DFT results

Within DFT-HSE06, V3Te2Se2 [C2/m] is found to have a calculated band gap of 0.34 eV.
Within r2SCAN+rVV10 shifted to the HSE06 gap, Ruddlesden–Popper Cs2SnI4 is found to have a calculated excess of the optical onset over the energy gap of 0.00 eV, a direct absorption edge (α = 10 μm⁻¹) of 1.82 eV, a 589 nm absorption coefficient due to k-conserving transitions of 13 per μm and an ideal solar cell efficiency for a 0.5 μm thick absorber with direct absorption only of 33.4 %.
Within DFT-r2SCAN, the Ba-Ag-Au compound Ba2AgAu2 [C2/m] is found to have a ΔE_f of -0.65 eV per atom.
Tl2MgCr3F12 (thallium magnesium chromium fluoride) [R-3m] was studied in r2SCAN+U, where its local magnetic moment on Cr equals 2.67 μ_B.